Computed values

Calculations on a chromium substitutional on silicon in low quartz (SiO2) (charge -2, spin 2, about C2 symmetry, nucleus: Cr with 4 O at 1.97 to 1.98 Å, part of the defect and with the most spin) with r²SCAN on HSE06 geometries (remark: not checked against measurements) yield a CQ(⁵³Cr) of 7.02 MHz. With r²SCAN+rVV10, we obtain for an unsupported 6-cation-layer ZrO2 (110) slab cleaved from the tetragonal P42/nmc phase (indices referred to a 3.6 × 3.6 × 5.2 Å cell, 1 × (2 N substituting for 3 O) per 26 Å² surface cell on each side) (remark: the same calculation in HSE06 missed its lab check; it may have no barrier to the lower form; only metastable; the k-mesh can miss a band edge) a bulk-referenced IP of the surface with the higher vacuum energy of 8.28 eV and an E_vac − E_VBM(bulk) on the side with the lower vacuum level of 6.56 eV. With PBEsol on HSE06 geometries, we obtain for the silicon self-interstitial in Si (charge -1, spin 1/2, about C2v symmetry, nucleus: Si with 4 Si at 2.35 to 2.36 Å, 5.99 Å from the atom with the most spin, mean of 4 alike) (remark: probably depends on the cell's size; sensitive to the k-mesh) a Voronoi atomic spin population ρ of 0.002 electrons. With HSE06 on r²SCAN geometries, we obtain for a Zn atom (bonded to 4 O at 1.92 to 2.05 Å) in amorphous In-Zn oxide (In:Zn = 1:2) (defect-free, quenched sample 2) (remark: such values missed their lab check; a learned potential made the glass) a C_Q (e²qQ/h) of ⁶⁷Zn of 29.2 MHz. With r²SCAN+rVV10, we obtain for Ni_4/ML-WSe2 (ML = monolayer) (most stable 3D or vertical isomer) a d_min(Ni-Ni) in the cluster of 2.33 Å, a shortest distance to a surface Se atom of 2.22 Å, a Bader net charge on the supported cluster (positive = electron-deficient) of 0.50 e, a Hirshfeld net spin population N↑ − N↓ of the cluster of 0.2 μB and a metal–support adhesion energy of the whole cluster, with the free cluster held in its adsorbed shape (positive if bound) of 4.99 eV. With CCSD(T)//ωB97X-D3(BJ), we obtain for the gas-phase dissociative electron attachment e⁻ + SiMeBr3 → SiBr3⁻ + CH3 (remark: not checked against measurements) a 0 K thermochemical limit for the reaction of 0.73 eV. With DFT-HSE06, we obtain for substitutional potassium in Ge (remark: an unsure finite-size correction; a charge may not be stable; not converged with the cell's size; spin-orbit coupling matters here, and is left out; this method missed its lab check) a double acceptor level (-1/-2) above Ev of 0.54 eV, a double acceptor level (-1/-2) below Ec of 0.22 eV, a triple acceptor level (-2/-3) above Ev of 0.68 eV and a triple acceptor level (-2/-3) below Ec of 0.08 eV. With PBEsol ΔSCF on r²SCAN+rVV10 geometries, we obtain for an N atom (bonded to 2 C and Si, and to Si of the surface) of intact adsorbed SiH2(NMe2)2 on bare NiSi(010), in the setting Pnma, whose b is the shortest axis (coverage 0.89 per nm²) (remark: not checked against measurements; the thin slab distorts; the surface is metastable, as it has a lower form) a core-level N 1s binding-energy shift (relative to N bonded to 2 C and Si in gaseous SiH2(NMe2)2, after adding the adsorbate-free surface's work function) of 0.64 eV. Calculations on the gas-phase dissociation HfCl(OMe)3⁺ → HfCl(OMe)2 + OCH3⁺ (rearranged) with ωB97M-V//ωB97X-D3(BJ) (remark: not checked against measurements) yield a dissociation energy at 0 K of 2.75 eV. With DFT-r2SCAN, we obtain for an O atom (bonded to 1 In, 1 Ga and 1 Zn; 1.81 Å from the defect) at interstitial H (charge -1; as a hydroxyl; nearest metals Zn at 2.4 Å, Zn at 2.4 Å, Zn at 2.6 Å, In at 2.9 Å and In at 3.0 Å) in amorphous In-Ga-Zn oxide (In:Ga:Zn = 2:1:2) (remark: not checked against measurements; a learned potential made the glass; it may ionize in a larger cell; metals trap two of the electrons, and in HSE06 such forms are almost never as stable as charge +1; includes a lasting rearrangement of the glass; without the cell's charged background, about 0.2 eV higher per unit of positive charge; with the core hole its sign may differ) an O 1s XPS binding energy shift (initial-state approximation) referenced to the mean of all O sites in the defect-free film of -0.07 eV and an O 1s binding energy shift in the initial-state approximation, relative to the same atom without the defect of 0.13 eV. Calculations on an O atom (bonded to 3 In and 1 Ga; to 4 In without the defect; 1.76 Å from the defect) at an O vacancy (charge +2; the missing O was bonded to 3 In and 1 Ga; nearest metals Ga at 1.9 Å, In at 2.3 Å, In at 2.5 Å, In at 2.5 Å and In at 3.4 Å) in a-In-Ga-O (cation ratio In:Ga = 3:1) with DFT-r2SCAN (remark: not checked against measurements; a learned potential made the glass; includes a lasting rearrangement of the glass; without the cell's charged background, about 0.2 eV higher per unit of positive charge; with the core hole its sign may differ) yield an O 1s XPS binding energy shift (initial-state approximation) referenced to the mean of all O sites in the defect-free film of 0.32 eV and an O 1s binding energy shift in the initial-state approximation, relative to the same atom without the defect of 0.28 eV. With DFT-r2SCAN, we obtain for an O atom (of a hydroxyl; neighbours In at 2.29 Å (which has 6 O), In at 2.34 Å (6 O), In at 2.43 Å (6 O); H at 0.974 Å; 0.97 Å from the defect) at interstitial H (charge +1; as a hydroxyl; nearest metals In at 2.6 Å, In at 2.7 Å, In at 2.7 Å, Ga at 2.9 Å and In at 3.0 Å) in a-InGaZnO (In:Ga:Zn = 10:1:1) (remark: such values missed their lab check; a learned potential made the glass) a NQCC C_Q for ¹⁷O of -6.18 MHz and a η (EFG) of 0.74. Calculations on Si-site P at the (113) twin boundary in the C54 phase of TiSi2 (area per solute 0.72 nm², axis convention a < b < c) with DFT-PBEsol (remark: not checked against measurements; the fracture surfaces are metastable) yield a Δ(2γ_int) per solute atom in the Rice-Wang model, solute in the as-cleaved position (negative = embrittling) of -0.36 eV. With CCSD(T)//ωB97X-D3(BJ), we obtain for the gas-phase dissociative ionization e⁻ + Ga(OMe)3 → Ga(OMe)2 + OCH3⁺ (rearranged) + 2 e⁻ (remark: not checked against measurements) a 0 K thermochemical limit for the reaction of 11.03 eV. Calculations on w-Al0.75Sc0.25N:Y with Y at 2.08% of cation sites (zero stress, one Al35Sc12YN48 SQS supercell, coherent switching path through the planar layered-hexagonal structure) with r²SCAN+rVV10 (remark: not checked against measurements) yield a switching barrier Eb of 122.8 meV per formula unit and a reaction energy of polarization switching, E_final − E_initial, without dopant rearrangement of 8.6 meV per formula unit. With HSE06 on r²SCAN geometries, we obtain for a Zn atom (bonded to 4 O; 3.11 Å from the defect) at an O vacancy holding two H (charge 0; as two H on metals; the missing O was bonded to 3 Ga; nearest metals Ga at 1.9 Å, Ga at 2.0 Å, Ga at 2.4 Å, Ga at 3.3 Å and Ga at 3.4 Å) in a-Ga-Zn-O (cation ratio Ga:Zn = 2:1) (remark: such values missed their lab check; a learned potential made the glass) a C_Q (e²qQ/h) of ⁶⁷Zn of 17.0 MHz. With optB88-vdW//rev-vdW-DF2, we obtain for the reaction NH* + O* → OH* + N* on Mo/Si-terminated tetragonal MoSi2(110) (remark: the same calculation in rev-vdW-DF2 missed its lab check) an energy barrier measured from the isolated adsorbed reactants of 1.21 eV. Calculations on HCN adsorbed on (10-11)-oriented ε-TaN terminated by nitrogen atoms with optB88-vdW//rev-vdW-DF2 (remark: the same calculation in rev-vdW-DF2 missed its lab check) yield an adsorption energy (negative values indicate binding) of -3.25 eV and a ΔE_form with CH4, NH3 and H2 gases as the energy reference of -0.15 eV. Calculations on the reaction Rh(acac)(CO)2* + H* → Rh(CO)2* + Hacac* on Al/Rh-terminated RhAl(110) (Hacac: acetylacetone (enol), acac: acetylacetonate) with harmonic transition-state theory on r²SCAN+rVV10//rev-vdW-DF2 (remark: the same calculation in rev-vdW-DF2 missed its lab check on barriers; the saddle is only one stage's, and another may be higher; DFT didn't follow the whole path) yield a log10 k_fwd (s⁻¹ per site, unit coverages) at 200 °C of -3.7, a log10 k_fwd (s⁻¹ per site, unit coverages) at 300 °C of -0.4, a log10 k_fwd (s⁻¹ per site, unit coverages) at 400 °C of 1.9 and a log10 kb (s⁻¹ per site, unit coverages) at 300 °C of 1.1. Calculations on Co solute at the Σ3 (111)[1-10] STGB in fcc Rh (one solute per 0.75 nm² of boundary area) with RPBE (remark: only its sign in r2SCAN was checked against measurements) yield a Δ(2γ_int) per solute atom in the Rice-Wang model, solute in the as-cleaved position (negative = embrittling) of 0.03 eV. With PBE0-D3(BJ), we obtain for gaseous SnH3I a dipole moment of 1.97 D, an energy of the highest-lying occupied molecular orbital of -7.55 eV, a calculated E_LUMO − E_HOMO of 6.14 eV, a zero-point correction of 54.3 kJ/mol, a standard molar entropy at 298 K of 296 J/(mol K) and a harmonic wavenumber of the strongest infrared band of 678 cm⁻¹. With PBE0-D3(BJ)//ωB97X-D3(BJ), we obtain for gaseous SeOBr2 (name: dibromooxoselenium) (remark: not checked against measurements) an IE_v of 10.42 eV, an ionization energy (adiabatic) of 10.27 eV, a vertical EA of 1.42 eV, an adiabatic electron affinity of 2.98 eV and a vertical photodetachment energy of the anion of 4.37 eV. Calculations on the metathesis reaction MoF6 + SiH2Cl2 → MoClF5 + SiH2ClF in the gas phase with ωB97X-D3(BJ) yield a distance between the newly bonded Mo and Cl atoms in the first product of 2.24 Å, a Mayer bond order (MBO) of the newly formed Mo–Cl bond in the first product of 1.19, a Hirshfeld charge of Mo in the first product of 1.06 e, a d(Si–F) of the new bond in the second product of 1.59 Å, a MBO(Si–F) for the new bond in the second product of 1.11 and a Hirshfeld atomic charge of Si in the second reaction product of 0.44 e. With r²SCAN on r²SCAN+rVV10 geometries, we obtain for a free-standing (100) film of 6 cation layers cut from monoclinic (P21/c) HfO2 (with 1 H2O taken up on each face per 27 Å² cell) (remark: the same calculation in r2SCAN+rVV10 missed its lab check) a specific surface energy (mean of both faces, relative to the crystal and free H2O at 0 K) of 0.8 J m-2 and a ΔE per adsorbed H2O with respect to the clean film (negative when adsorption is favored) of -1.954 eV.